Simulation summary

We ran PBEsol on Sb_Ga in zinc-blende gallium monoarsenide (net charge: +1, unpaired electrons: 1) (remark: from a small supercell, whose images affect the defect strongly) and found that its on-site force constant of Sb (softest direction) is 9.2 eV/Å², its on-site force constant of Sb (intermediate direction) is 9.3 eV/Å² and its on-site force constant of Sb (stiffest direction) is 9.3 eV/Å².